compound & case & functional & remark & polarisation jump ΔP across the wall, oxygen not leaving its cation tetrahedron [μC/cm²] \\
\hline
180° domain wall of (010) orientation in HfO$_2$ in its polar orthorhombic Pca2_1 structure & with the tetragonal pattern reversed and the polar layers shifted by half a cell, at +1% biaxial strain across the polar axis & DFT-r2SCAN & not checked against measurements & 96.6 \\